Computed values

bare (110)-oriented tungsten surface, surface W atom (bonded to 10 W, and to O of the adsorbate; 0.1 Å above the adsorbate-free surface's top heavy atom) beside the adsorbed product of the step AlMe2(OiPr) → AlMe(OiPr)* + Me*, adsorption density 0.88 nm⁻²
functional: r2SCAN ΔSCF on r2SCAN+rVV10 geometries
remark: its lab check passed, but had no case like this; the product may have lower forms
W 4f7/2 core-level binding energy relative to E_F (calibrated against one experimental peak): 31.45 eV
ΔBE(W 4f7/2) vs. the substrate peak: 0.06 eV
initial-state contribution to the W 4f7/2 core-level shift relative to the substrate peak: 0.21 eV
final-state contribution to the W 4f7/2 core-level shift relative to the substrate peak: -0.15 eV